Calculated properties

CCSD(T)//ωB97X-D3(BJ) run on MoF6 + CH3SH → Mo(CH3S)F5 + HF (gas-phase protonolysis) (remark: the same calculation in ωB97M-V missed its lab check on activation energies; its basis overbinds saddles with such heavy atoms, so the barrier is probably too low) finished: activation enthalpy at 298 K (from separated reactants, singlet path) = 60.2 kJ/mol